Computed values

Crystal & Space group & Case & Method & Remark & Result \\
\hline
hydroxylated α-Al2O3 (0001) facet with bridge-bonded OH at a surface concentration of 15.3/nm² & - & C atom (bonded to N and 3 C) of intact adsorbed Ta(NtBu)(NMe2)3, 0.73 nm⁻² coverage & PBEsol ΔSCF on r2SCAN+rVV10 geometries & not checked against measurements & core-level C 1s binding-energy shift (relative to C bonded to N and 3 C in gaseous Ta(NtBu)(NMe2)3) -0.98 eV \\
bare AlN(10-10) & - & ordered monolayer of the alcohol C4H10O (R-OH → RO* + H*, R = butyl, H* on a surface anion), 4.32 molecules per nm², 2 per cell & optB88-vdW on rev-vdW-DF2 geometries & not checked against measurements & reaction energy per molecule (from the uncoated surface and the gas, negative if favourable) -3.60 eV \\
hexagonal gallium(III) nitride & - & defect pair of a Li interstitial defect and Cd incorporated on the Ga sublattice (Li_i–Cd_Ga), charge +1, spin 1/2, about Cs symmetry, nucleus: Ga with 4 N at 1.94 to 1.95 Å, 1.95 Å from the atom with the most spin & PBEsol on HSE06 geometries & the isotropic part lacks core polarization & isotropic ⁶⁹Ga hyperfine coupling a -35.9 MHz; axial ⁶⁹Ga hyperfine coupling b (A∥ = a + 2b) 1.52 MHz \\
HfSiO4 & I41/amd & Ti on Hf's site next to a vacancy of Hf, charge -1, spin 1/2, about C1 symmetry, nucleus: Hf with 8 O at 1.97 to 2.36 Å, 2.36 Å from the atom with the most spin & HSE & this charge is never the stable one; the isotropic part lacks core polarization & principal ¹⁷⁷Hf hyperfine value (smallest in size) -12.1 MHz; principal ¹⁷⁷Hf hyperfine value (middle in size) -12.3 MHz; principal ¹⁷⁷Hf hyperfine value (largest in size) -13.5 MHz \\
HCOOH* + F* → HCOO* + HF* on Ir(211) (12.8 F/nm² precoverage) & - & surface cell area 1.09 nm² & harmonic transition-state theory on r2SCAN+rVV10//rev-vdW-DF2 & the same calculation in rev-vdW-DF2 missed its lab check on clean surfaces' barriers; the layer rearranges into a higher form than its reference, and a lower one may exist; an adsorbed state may be short-lived & log10 of the backward rate constant in s⁻¹ (300 °C, per site at unit coverages) 4.8 \\
α-cristobalite SiO2(101) with 4.9 F per nm² & - & etch step (*O)2SiF2 + F(g) → (*O)SiF3 + *O• (F• breaking the Si-O back bond, from the Si side; once the site has reacted with 1 HF), 1.63 nm² cell & r2SCAN+rVV10 & this method missed its lab check on barriers; a barrierless path may exist; semilocal DFT tends to lower or remove radicals' barriers & activation barrier (from the adsorbed state) 0.06 eV; reverse barrier 0.56 eV; overall barrier (largest rise from any state to a later one) 0.06 eV \\
4H-silicon carbide & - & Ru interstitial defect (Ru_i), 4H polytype, charge +1, spin 1/2, about Cs symmetry, nucleus: C with 4 Si at 1.84 to 2.02 Å and 1 Ru at 2.21 Å, 2.21 Å from the atom with the most spin & HSE & - & principal ¹³C hyperfine value (smallest in size) 12.5 MHz; principal ¹³C hyperfine value (middle in size) 13.4 MHz; principal ¹³C hyperfine value (largest in size) 22.2 MHz; core-polarization part of the isotropic ¹³C hyperfine coupling -1.07 MHz \\
reduced-density amorphous InGaZnO4 (ρ = 4.75 g cm⁻³) & - & O atom (bonded to 1 In and 3 Zn; 3.64 Å from the defect) at interstitial H (charge +1; as a hydroxyl; nearest metals Ga at 2.4 Å, Zn at 2.6 Å, In at 2.7 Å, Ga at 3.2 Å and Zn at 3.3 Å) & r²SCAN & such values missed their lab check; a learned potential made the glass; includes a lasting rearrangement of the glass & quadrupole coupling C_Q of ¹⁷O -2.90 MHz; field-gradient asymmetry η 0.58 \\